First-principles data

Formula	Symmetry	Case	Theory	Result
MoSi2	I4/mmm	free-standing 1.13 nm thick (110) film, 5 atomic layers, with 5.6 H atoms/nm² adsorbed in an ordered layer on the top face	r²SCAN	adsorption height of H relative to the highest film atom 1.68 Å; d_min(H_ads–Mo) 1.75 Å
Al₃Sc (scandium trialuminide)	Pm-3m	unsupported (111) film with a thickness of 1.18 nm, made, 5 atomic layers thick, top surface covered by an ordered hydrogen overlayer at 3.5 atoms nm⁻²	r²SCAN	adsorption height of H relative to the highest film atom 0.89 Å; d_min(H_ads–Al) 1.88 Å; d_min(H_ads–Sc) 2.03 Å
CuAl₂ (copper dialuminide)	I4/mcm	unsupported (110) film with a thickness of 1.84 nm, made, 17-layer slab, Al-terminated on both sides, outermost Al–Al interlayer spacing 1.35 Å before relaxation, ordered H adlayer on the top surface at 4.9 atoms/nm²	r²SCAN	adsorption height of H relative to the highest film atom 1.03 Å; d_min(H_ads–Al) 1.78 Å
TiSi₂ (titanium disilicide)	Fddd	unsupported (001) film with a thickness of 1.7 nm, made, a < b < c, 8 atomic layers thick, ordered H adlayer on the top surface at 5.1 atoms/nm²	r²SCAN	adsorption height of H relative to the highest film atom 1.16 Å; d_min(H_ads–Si) 1.66 Å; d_min(H_ads–Ti) 1.99 Å